compound & space group & functional & remark & excess enthalpy over a mechanical mixture of Pm Mo4SSe4Te3 and Pm Pt4SSe4Te3 [meV/atom] \\
\hline
Mo2Pt2SSe4Te3 & Pm & rev-vdW-DF2 & doubtful: the cell and its end members may not have kept one structure & 83.36 \\